Ba2 Mn1 O6 Pu1 (Fm-3m) | r2SCAN+U | shear modulus G 55 GPa | elastic modulus 143 GPa
ThNiSi (I41md) | r2SCAN | shear modulus G 42 GPa | elastic modulus 113 GPa
C2 Cl4 Na3 Y3 (P-3m1) | r2SCAN | shear modulus G 36 GPa | elastic modulus 89 GPa
As2 Sc1 Te2 V1 (Imm2) | r2SCAN | shear modulus G 47.5 GPa | elastic modulus 114 GPa
Co1 O6 U2 (P321) | r2SCAN+U | shear modulus G 57 GPa | elastic modulus 153 GPa
ScWB4 (P6/mmm) | r2SCAN | shear modulus G 223 GPa | elastic modulus 521 GPa
Pd1 Rh1 Zn2 (Fm-3m) | r2SCAN | shear modulus G 77 GPa | elastic modulus 203 GPa
Ga4 Li1 (I4/m) | PBE | shear modulus G 14 GPa | elastic modulus 37 GPa
Be1 Eu1 Ge1 (P63/mmc) | r2SCAN | shear modulus G 58 GPa | elastic modulus 133 GPa
B6 Ca1 Ti2 (P6/mmm) | PBE | shear modulus G 193.5 GPa | elastic modulus 437 GPa
Ge1 Ir1 (P63/mmc) | r2SCAN | shear modulus G 77 GPa | elastic modulus 206 GPa
Cr1 Ge1 Ti1 (P-62m) | r2SCAN | shear modulus G 87 GPa | elastic modulus 211 GPa
Ti2SnO6 (P21/c) | r2SCAN | shear modulus G 91 GPa | elastic modulus 231 GPa
Na1 O6 Rb1 Ta2 (Fm-3m) | r2SCAN | shear modulus G 131.6 GPa | elastic modulus 326 GPa
Bi5 La3 Ti1 (P63/mcm) | r2SCAN+rVV10 | shear modulus G 32 GPa | elastic modulus 81 GPa
sodium aluminate (Pna21) | PBE | shear modulus G 44.5 GPa | elastic modulus 112 GPa
Cl6 Rb2 Re1 (Fm-3m) | r2SCAN+rVV10 | shear modulus G 11 GPa | elastic modulus 27 GPa
lithium fluoride | r2SCAN | shear modulus G 57.8 GPa | elastic modulus 139 GPa; vs measured: shear modulus = 45 GPa, Young's modulus = 118.64 GPa (NaCl structure, polycrystal, 298 K, Voigt-Reuss-Hill average of single-crystal constants, from single-crystal elastic constants)
Gd1 Ni2 P2 (I4/mmm) | r2SCAN | shear modulus G 91 GPa | elastic modulus 229 GPa
B2 C1 Gd1 (I41/amd) | r2SCAN | shear modulus G 108 GPa | elastic modulus 263 GPa
B1 Er2 Ir6 (Fm-3m) | PBE | shear modulus G 118.6 GPa | elastic modulus 304 GPa
Au1 Sb2 Y1 (P4/nmm) | r2SCAN | shear modulus G 26 GPa | elastic modulus 71 GPa
In2 S1 Se2 (I41/amd) | r2SCAN+rVV10 | shear modulus G 15 GPa | elastic modulus 42 GPa
Cu1 Hf1 Te3 Tl1 (Cmcm) | r2SCAN+rVV10 | shear modulus G 21 GPa | elastic modulus 53 GPa
Cr1 N2 Ta1 (P63/mmc) | r2SCAN | shear modulus G 224.8 GPa | elastic modulus 543 GPa
Al3 B1 C1 (P63/mmc) | r2SCAN | shear modulus G 141 GPa | elastic modulus 324 GPa
Heusler Fe2VAl | r2SCAN | shear modulus G 163.9 GPa | elastic modulus 400 GPa
TlCdSbTe3 (R3m) | r2SCAN+rVV10 | shear modulus G 11.2 GPa | elastic modulus 30.5 GPa
ThFe4As12 (Im-3) | r2SCAN | shear modulus G 107.7 GPa | elastic modulus 254 GPa
Cu1 Mo1 Ti2 (P4/mmm) | PBE | shear modulus G 42 GPa | elastic modulus 114 GPa
Ge2 Ni1 Pd1 (P21/m) | r2SCAN | shear modulus G 55 GPa | elastic modulus 147 GPa
Ge1 Pd1 Sc1 (P-62m) | r2SCAN | shear modulus G 60 GPa | elastic modulus 156 GPa